compound  space group  method  magnetic moment [μB/atom]
C2AS (Ca2Al2SiO7)  #9  r2SCAN  0.00